[PBEsol on r2SCAN geometries] cubic HfN [Fm-3m, cubic], Li solute, rich limits set by the pure elements or spontaneous vacancies, ignoring other compounds (remark: the same calculation in r2SCAN missed its lab check): equilibrium activation energy of diffusion by Hf vacancies, from its most stable site (Hf-rich) = 5.65 eV, equilibrium activation energy of diffusion by Hf vacancies, from its most stable site (N-rich) = 3.76 eV